| crystal | space group | theory | result |
|---|---|---|---|
| InPt2Zn | Pmm2 | rMS-RPBEl | electronic density of states near the Fermi level (within about 0.2 eV) 0.265 states/eV per atom; Fermi velocity averaged over the Fermi surface 10.62 10⁵ m/s |
| Mo4Si2CN | P-3m1 | HSE06 | electronic density of states near the Fermi level (within about 0.2 eV) 0.667 states/eV per atom |